[r2SCAN with semicore states] glassy InGaZnO4, O atom (bonded to 3 In and 1 Ga at 1.91 to 2.34 Å), non-defective cell, melt-quench realization 8 (remark: such values missed their lab check; a learned potential made the glass): quadrupole coupling C_Q of ¹⁷O = 3.43 MHz